First-principles data

Within DFT (r2SCAN), B replacing Si (B_Si) (site 1 of 2) in GeSi3O8 (C2, #5) (1/6 substitution) is found to have a lattice parameter along the a axis of 6.922 Å, a b of 6.949 Å, a lattice parameter c of 6.751 Å, a mean distance between the dopant and its 4 nearest neighbours of 1.453 Å and a relative change in volume per atom of -5.817 %.

Hg substituting for In in chalcopyrite CuInSe2 (I-42d) (1 in 8) was studied in DFT (r2SCAN), where its lattice parameter along the a axis equals 5.789 Å, its lattice parameter c equals 11.72 Å, its mean distance between the dopant and its 4 nearest neighbours equals 2.666 Å and its relative change in volume per atom equals -0.130 %.

Within DFT-PBEsol, AlInN2 (Cm, #8) is found to have a lattice parameter along the a axis of 5.756 Å, a b of 9.932 Å, a lattice parameter c of 5.340 Å, a calculated density of 5.543 g cm⁻³, a mean NN distance of 1.955 Å and a conventional-cell β of 90.00 degrees.

Mn3NiTe4 (P2/m, #10) was studied in DFT-PBE, where its lattice parameter along the a axis equals 5.753 Å, its b equals 4.106 Å, its lattice parameter c equals 7.260 Å and its conventional-cell β equals 90.07 degrees.